DFT results

Within LDA, In4As3Sb [Cm] (+2% biaxial strain in the (001) plane, other dimensions held) is found to have an elastic strain energy of 8.820 meV/atom and a direction-averaged in-plane stress σ$_{ip}$ (positive for tension) of 2.295 GPa.
Ba$_{2}$LaTaO$_{6}$ [R$\bar{3}$, #148] ((0001) biaxial strain, ε = +1%) was studied in PBEsol, where its ε$_{⊥}$ (normal to the (0001) plane) equals -0.969 %.
ordered Sn$_{0.4}$Si$_{0.6}$C [P3m1, #156] was studied in PBE, where its V/N equals 13 Å³/atom.
Within PBEsol, PbSi$_{4}$Ge$_{5}$ [I$\bar{4}$m2, #119] is found to have a calculated bandgap energy of 0.0 eV.
Within r2SCAN, HfNb$_{3}$O$_{8}$ [Pmmm, #47] (remark: doubtful: it includes the strain energy of another functional's geometry) is found to have an E$_{form}$ of -3.0 eV/atom.
Rb$_{2}$Al$_{2}$SO$_{3}$ [R$\bar{3}$m, #166] was studied in SevenNet-0 (machine-learned potential), where its V/N equals 20 Å³/atom.
Within PBEsol, Ba$_{3}$AlAs$_{3}$ [Cmce, #64] ((001) biaxial strain, ε = +4.5%) is found to have a longest Al bond length in the first coordination shell of 2.548 Å and an ε$_{⊥}$ (normal to the (001) plane) of -2.220 %.
HfMoS5 [Pm] (at 2.5 GPa) was studied in PBE, where its V/N equals 24 Å³/atom.